We ran DFT-r2SCAN on LaThMnCuP<sub>2</sub>O<sub>2</sub> in P4/nmm and found that its largest atom-resolved magnetic moment is 3.61 μB, its magnetisation μ<sub>0M</sub> is 0.00 T, its abs(P(E<sub>F</sub>)) is 0.00 % and its magnetic energy difference ΔE = E<sub>other</sub> − E<sub>FM</sub> (lowest-energy other order) is -472.4 meV per magnetic atom.

We ran r2SCAN+U on DyNiPtO4 in P1 (remark: 4f moments left out) and found that its largest atom-resolved magnetic moment is 1.67 μB, its magnetisation μ<sub>0M</sub> is 0.03 T, its abs(P(E<sub>F</sub>)) is 35 % and its magnetic energy difference ΔE = E<sub>other</sub> − E<sub>FM</sub> (lowest-energy other order) is -11 meV per magnetic atom.

When ZrCoNi<sub>2</sub>P in Pmmn is calculated with r2SCAN+rVV10 (remark: the magnetic order is undecided), the largest atom-resolved magnetic moment is 2.07 μB, the magnetisation μ<sub>0M</sub> is 0.45 T, the abs(P(E<sub>F</sub>)) is 30 % and the magnetic energy difference ΔE = E<sub>other</sub> − E<sub>FM</sub> (lowest-energy other order) is 0.0 meV per magnetic atom.

When Mg2MnSnO6 in Ibca is calculated with r2SCAN+U+rVV10, the largest atom-resolved magnetic moment is 2.70 μB, the magnetisation μ<sub>0M</sub> is 0.00 T and the magnetic energy difference ΔE = E<sub>other</sub> − E<sub>FM</sub> (lowest-energy other order) is -2 meV per magnetic atom.